First-principles data

formula, space group, system, theory, remark, result
orthorhombic PdSi, -, "(100) surface, 5.6 Å slab", DFT (PBE), -, density of states N(E) averaged over approximately EF ± 0.2 eV 0.492 states/eV per atom
FeNiSe2, P-3m1, -, optB86b-vdW, -, density of states N(E) averaged over approximately EF ± 0.2 eV 1.054 states/eV per atom; ⟨vF⟩ 2.579 10⁵ m/s
corundum-type Ti2O3, #167, "(0001) surface, 9.3 Å slab", DFT-LDA, -, density of states N(E) averaged over approximately EF ± 0.2 eV 1.012 states/eV per atom
rock-salt YBi, Fm-3m, "(001) surface, 15.8 Å film", WC, -, density of states N(E) averaged over approximately EF ± 0.2 eV 0.146 states/eV per atom
CoAgCu3, Imm2, "(010) surface, 3.6 Å film", revPBE, -, density of states N(E) averaged over approximately EF ± 0.2 eV 0.909 states/eV per atom; spin polarization near the Fermi level -64.56 %; maximum spin magnetic moment on a single atom 1.853 Bohr magnetons
MnAu4, #87, "(110) surface, 4.6 Å slab", r2SCAN meta-GGA, -, density of states N(E) averaged over approximately EF ± 0.2 eV 0.311 states/eV per atom; spin polarization near the Fermi level -6.90 %; maximum spin magnetic moment on a single atom 4.235 Bohr magnetons
VCoSi, -, "(110) film, about 12 Å thick (on the ordered crystal's own axes), with Ti for the outermost Si", DFT (PBE), -, density of states N(E) averaged over approximately EF ± 0.2 eV 0.426 states/eV per atom; spin polarization near the Fermi level 16.11 %; maximum spin magnetic moment on a single atom 0.573 Bohr magnetons
NbRu2Ti, #225, "(110) surface, 4.4 Å slab", DFT (PBEsol), doubtful, density of states N(E) averaged over approximately EF ± 0.2 eV 0.876 states/eV per atom
ZrSnSe2Te2, Pm, -, r2SCAN meta-GGA, -, density of states N(E) averaged over approximately EF ± 0.2 eV 0.248 states/eV per atom
PdNiGe, #129, "(001) surface, 6.3 Å slab", WC, -, density of states N(E) averaged over approximately EF ± 0.2 eV 0.135 states/eV per atom
ZrMoN2, #187, "(11-20) surface, 4.5 Å slab", DFT (PBEsol), -, density of states N(E) averaged over approximately EF ± 0.2 eV 0.627 states/eV per atom
cubic YSn3, -, "(111) surface, 10.7 Å slab", DFT (PBE), doubtful, density of states N(E) averaged over approximately EF ± 0.2 eV 0.471 states/eV per atom
LaNiSi, #109, "(110) surface, 4.4 Å slab", r2SCAN meta-GGA, -, density of states N(E) averaged over approximately EF ± 0.2 eV 0.791 states/eV per atom
TiVCo2Si2, #11, "(010) surface, 3.6 Å slab", DFT (PBE), -, density of states N(E) averaged over approximately EF ± 0.2 eV 0.914 states/eV per atom
MoPt, Pmma, "(100) surface, 6.7 Å film", WC, -, density of states N(E) averaged over approximately EF ± 0.2 eV 1.156 states/eV per atom
TiTa3NbC5, Imm2, "(010) surface, 6.7 Å film", DFT (PBE), doubtful, density of states N(E) averaged over approximately EF ± 0.2 eV 0.344 states/eV per atom